Simulation summary

Task: estimate the optB88-vdW result for TaGeSi (P4/mmm, tetragonal) (remark: doubtful: it includes the strain energy of another functional's geometry).
Answer: enthalpy of formation -0.08 eV atom⁻¹

Q: What does optB86b-vdW give for ordered Cd0.8Zn0.2S0.8Se0.2 (R3m, rhombohedral) (remark: doubtful: it includes the strain energy of another functional's geometry)?
A: The enthalpy of formation is -0.70 eV atom⁻¹.

Task: estimate the GGA-PBEsol result for ScYLi2Se2S2 (P2/m, monoclinic).
Answer: enthalpy of formation -1.76 eV atom⁻¹

Task: estimate the vdW-DF2 result for Ag2Au3Ba (P6/mmm, hexagonal).
Answer: enthalpy of formation -0.47 eV atom⁻¹

Q: What does r²SCAN give for CdCu2SiS4 (Pc, monoclinic)?
A: The enthalpy of formation is -0.65 eV atom⁻¹.

Q: What does r²SCAN+D3(BJ) give for Li6InSn (P-6m2)?
A: The enthalpy of formation is -0.34 eV atom⁻¹.

Task: estimate the GGA-PBEsol result for YLa2Al (P4mm, tetragonal).
Answer: enthalpy of formation -0.18 eV atom⁻¹

Task: estimate the PET-MAD-S 1.6 (machine-learned potential) result for AlIrMo6 (P4/mmm, tetragonal).
Answer: enthalpy of formation -0.05 eV atom⁻¹

Q: What does LDA give for CoRh2Mo3 (P-6m2, hexagonal)?
A: The enthalpy of formation is -0.03 eV atom⁻¹.

Task: estimate the rVV10 result for Cu2PbCl6 (R3).
Answer: enthalpy of formation -0.80 eV atom⁻¹

Q: What does AM05 give for RuPdSrGe2 (I-4m2, tetragonal)?
A: The enthalpy of formation is -0.60 eV atom⁻¹.

Task: estimate the GGA-PBEsol result for Al4GaN2P3 (I-4m2, tetragonal).
Answer: enthalpy of formation -0.65 eV atom⁻¹

Task: estimate the WC result for CdZnSnSe4 (I-4).
Answer: enthalpy of formation -0.47 eV atom⁻¹

Q: What does vdW-DF give for BiInScO2 (I4mm, tetragonal) (remark: doubtful: it includes the strain energy of another functional's geometry)?
A: The enthalpy of formation is -1.81 eV atom⁻¹.

Task: estimate the r²SCAN+D3(BJ) result for WVMo2S8 (P-6m2).
Answer: enthalpy of formation -1.06 eV atom⁻¹

Task: estimate the r²SCAN result for RuVNb (I4mm, tetragonal).
Answer: enthalpy of formation -0.26 eV atom⁻¹

Task: estimate the BLYP result for AgScSrS3 (Cmcm, orthorhombic).
Answer: enthalpy of formation -1.67 eV atom⁻¹

Task: estimate the GGA-PBEsol result for La4As3Sb (Cmmm).
Answer: enthalpy of formation -1.45 eV atom⁻¹

Task: estimate the mBEEF result for Ca2AuN (R3m).
Answer: enthalpy of formation -0.84 eV atom⁻¹

Task: estimate the r²SCAN result for Ga4Co3V (P4/mmm, tetragonal).
Answer: enthalpy of formation -0.18 eV atom⁻¹

Q: What does r²SCAN+D3(BJ)-ATM+SOC give for In3BiS2Te4 (R3m, rhombohedral) (remark: doubtful: it includes the strain energy of another functional's geometry)?
A: The enthalpy of formation is -0.38 eV atom⁻¹.

Q: What does GGA-PBEsol give for GaAg2CaS4 (I-42m, tetragonal)?
A: The enthalpy of formation is -0.79 eV atom⁻¹.

Task: estimate the r²SCAN result for BeHgCd2S4 (Pmm2, orthorhombic).
Answer: enthalpy of formation -0.72 eV atom⁻¹

Task: estimate the vdW-DF-cx result for Bi6In3Ca2Sr (C2/m, monoclinic).
Answer: enthalpy of formation -0.51 eV atom⁻¹

Task: estimate the GGA-PBEsol result for TiSc (P-3m1, trigonal) (superlattice with a 4 + 4 repeat).
Answer: enthalpy of formation 0.07 eV atom⁻¹

Q: What does SCAN+rVV10 give for Au3Lu2Ca (P4/mmm, tetragonal)?
A: The enthalpy of formation is -1.06 eV atom⁻¹.

Q: What does r²SCAN give for Nb2Hf2N3 (Imm2, orthorhombic)?
A: The enthalpy of formation is -1.39 eV atom⁻¹.

Q: What does GGA-PBEsol give for ZnBeSe2 (I-42d, tetragonal)?
A: The enthalpy of formation is -0.73 eV atom⁻¹.

Task: estimate the SCAN+rVV10 result for Po3Se2S4 (P1, triclinic).
Answer: enthalpy of formation 0.02 eV atom⁻¹

Q: What does SevenNet-0 (machine-learned potential) give for MgSeO4 (magnesium selenate) (I-4, tetragonal)?
A: The enthalpy of formation is -1.41 eV atom⁻¹.
Measurements on MgSeO4 (phase not stated) find a formation enthalpy of -968.04 kJ/mol (298 K).

Q: What does SCAN give for RhRuZr2 (Fm-3m, cubic)?
A: The enthalpy of formation is -0.81 eV atom⁻¹.

Q: What does rev-vdW-DF2 give for SnCuPdZn (I-4m2, tetragonal)?
A: The enthalpy of formation is -0.11 eV atom⁻¹.